First-principles data

formula	system	method	remark	indium-115 isotropic HFC constant [MHz]	b(¹¹⁵In) (A∥ = a + 2b) [MHz]
bixbyite In$_2$O$_3$	N atom occupying an O lattice site complexed with a N atom occupying an O lattice site, charge +2, spin 1, about C2 symmetry, nucleus: In with 5 O at 2.13 to 2.17 Å and 1 N at 2.43 Å, 2.43 Å from the atom with the most spin, mean of 2 alike	r2SCAN on HSE06 geometries	the isotropic part lacks core polarization	132	9.42